Within PBEsol+D3, Ba2BiSbO6 (Fm-3m, cubic) (+1.2% biaxial strain in the (001) plane) is found to have a mean electron mass of 0.29 m_e.
A sheet of W2Se3S was studied in r2SCAN+rVV10, where its mean electron mass equals 0.35 m_e.
Pb2ZrTiO6 (P21/c) was studied in PBEsol (remark: doubtful), where its mean electron mass equals 0.73 m_e.
BaPbHf2O6 (I4mm, tetragonal) was studied in PBE (remark: doubtful), where its mean electron mass equals 0.40 m_e.